According to harmonic transition-state theory on optB88-vdW//rev-vdW-DF2, CH3CH(CH3)OH* → CH3CH(CH2)OH* + H* on Ir(111) precovered with 7.8 Cl/nm² (surface cell area 1.03 nm²) (remark: the same calculation in rev-vdW-DF2 missed its lab check on clean surfaces' barriers; the layer rearranges into a higher form than its reference, and a lower one may exist; the search may have missed a lower arrangement of the layer; may be too fast, as any rise to the separated fragments isn't counted) has a base-10 logarithm of the forward reaction rate constant in s⁻¹ at 200 °C of 1.2, a base-10 logarithm of the forward reaction rate constant in s⁻¹ at 300 °C of 3.1, a base-10 logarithm of the forward reaction rate constant in s⁻¹ at 400 °C of 4.5 and a common logarithm of the reaction probability per surface collision from the gas phase at 300 °C, layer blocking not included of -9.4.
According to harmonic transition-state theory on optB88-vdW//rev-vdW-DF2, the reaction Ru(CH2CHCHCH2)(PhEt)* → Ru(CH2CHCHCH)(PhEt)* + H* on Ru(10-15) precovered with 5.9 O per nm² (1.69 nm² cell, PhEt: ethylbenzene) (remark: the same calculation in rev-vdW-DF2 missed its lab check on clean surfaces' barriers; the layer rearranges into a higher form than its reference, and a lower one may exist; the search may have missed a lower arrangement of the layer; may be too fast, as any rise to the separated fragments isn't counted) has a base-10 logarithm of the forward reaction rate constant in s⁻¹ at 200 °C of 6.8, a base-10 logarithm of the forward reaction rate constant in s⁻¹ at 300 °C of 7.9, a base-10 logarithm of the forward reaction rate constant in s⁻¹ at 400 °C of 8.6 and a common logarithm of the reaction probability per surface collision from the gas phase at 300 °C, layer blocking not included of 0.0.
According to harmonic transition-state theory on optB88-vdW//rev-vdW-DF2, the reaction Mo(NH3)Br3* → MoBr3* + NH3* on Mo/N-terminated β-Mo2N(001) (remark: the same calculation in rev-vdW-DF2 missed its lab check on barriers; the barrier may be far too high, as the path may not begin at the reactant's lowest pose; a reactant or product has no intact minimum; further bonds break past the saddle) has a base-10 logarithm of the forward reaction rate constant in s⁻¹ at 200 °C of 7.5, a base-10 logarithm of the forward reaction rate constant in s⁻¹ at 300 °C of 8.5 and a base-10 logarithm of the forward reaction rate constant in s⁻¹ at 400 °C of 9.1.
At the harmonic transition-state theory on rev-vdW-DF2 level, the reaction SiH3CH3* → SiH2CH3* + H* on Si-terminated CoSi2(111) precovered with 0.7 iPr-dad per nm² (1.49 nm² cell, iPr-dad: 1,4-diisopropyl-1,4-diazabutadiene) (remark: this method missed its lab check on clean surfaces' barriers; DFT didn't follow the whole path; an earlier saddle may be higher) shows a base-10 logarithm of the forward reaction rate constant in s⁻¹ at 200 °C of 11.2, a base-10 logarithm of the forward reaction rate constant in s⁻¹ at 300 °C of 11.2, a base-10 logarithm of the forward reaction rate constant in s⁻¹ at 400 °C of 11.2 and a log10 kb (s⁻¹ per site, unit coverages) at 300 °C of 4.5.
At the harmonic transition-state theory on RPBE//rev-vdW-DF2 level, the dissociation of adsorbed SiH2I2 into adsorbed SiHI2 and H on CH2CHCH2-precovered Co/Si-terminated CoSi(100) (3.4 CH2CHCH2/nm²) (surface cell area 1.17 nm²) (remark: the layer rearranges into a higher form than its reference, and a lower one may exist; it may split as it lands; the reactant is unbound in this method, so this means little) shows a base-10 logarithm of the forward reaction rate constant in s⁻¹ at 200 °C of 13.0, a base-10 logarithm of the forward reaction rate constant in s⁻¹ at 300 °C of 13.1 and a base-10 logarithm of the forward reaction rate constant in s⁻¹ at 400 °C of 13.1.
At the harmonic transition-state theory on optB88-vdW//rev-vdW-DF2 level, the reaction Al(N(CH3)2)I2* → AlI2* + N(CH3)2* on Al/Cu-terminated θ-CuAl2(101) (remark: the same calculation in rev-vdW-DF2 missed its lab check on barriers) shows a base-10 logarithm of the forward reaction rate constant in s⁻¹ at 200 °C of 7.1, a base-10 logarithm of the forward reaction rate constant in s⁻¹ at 300 °C of 8.2, a base-10 logarithm of the forward reaction rate constant in s⁻¹ at 400 °C of 9.0, a log10 kb (s⁻¹ per site, unit coverages) at 300 °C of 11.7 and a log10 of the reaction probability per gas-surface collision at 300 °C of 0.0.
According to harmonic transition-state theory on r2SCAN+rVV10//rev-vdW-DF2, CH3N(CH3)CH2CHN(CH3)CH3* dissociation to CH3N(CH3)CHCH2* and N(CH3)2* on the mixed Ni/Si termination of NiSi(010) (b < a < c setting) (remark: the same calculation in rev-vdW-DF2 missed its lab check on barriers) has a base-10 logarithm of the forward reaction rate constant in s⁻¹ at 200 °C of 1.0, a base-10 logarithm of the forward reaction rate constant in s⁻¹ at 300 °C of 3.3, a base-10 logarithm of the forward reaction rate constant in s⁻¹ at 400 °C of 5.0 and a log10 kb (s⁻¹ per site, unit coverages) at 300 °C of -6.5.
At the harmonic transition-state theory on RPBE//rev-vdW-DF2 level, the elementary step AlClI* + * → AlCl* + I* on Ni2Al3(10-11) with Al termination shows a base-10 logarithm of the forward reaction rate constant in s⁻¹ at 200 °C of 10.4, a base-10 logarithm of the forward reaction rate constant in s⁻¹ at 300 °C of 10.7, a base-10 logarithm of the forward reaction rate constant in s⁻¹ at 400 °C of 10.9 and a log10 kb (s⁻¹ per site, unit coverages) at 300 °C of 4.6.